Simulation summary

Task: estimate the rev-vdW-DF2 result for the reaction Ru(acac)2(CO)2* + O* → Ru(CH3C(O)CHC(CH2)O)(acac)(CO)2* + OH* on Ru(10-11) (acac: acetylacetonate).
Answer: carbon-hydrogen distance in the activated complex (bond being broken) 1.51 Å, H···O distance in the TS geometry (bond making) 1.18 Å, ν_imag of the transition state (magnitude, slab frozen) 1177 1/cm, Q_ads^TS (Bader, net) -2.46 e and ZPE correction to the forward barrier -0.10 eV

Q: What does rev-vdW-DF2 give for the reaction Ni(CH2CHCH2)(Cp)* → Ni(cyclo[CCHCHCHCH])(CH2CHCH2)* + H* on Ni/Si-terminated NiSi(111) precovered with 4.3 I per nm² (1.16 nm² cell) (remark: the barrier may be too high, as the path starts above the reactants' lowest state; the layer rearranges into a higher form than its reference, and a lower one may exist)?
A: The carbon-hydrogen distance in the activated complex (bond being broken) is 1.52 Å, the ν_imag of the transition state (magnitude, slab frozen) is 971 1/cm, the Q_ads^TS (Bader, net) is -0.27 e and the ZPE correction to the forward barrier is -0.21 eV.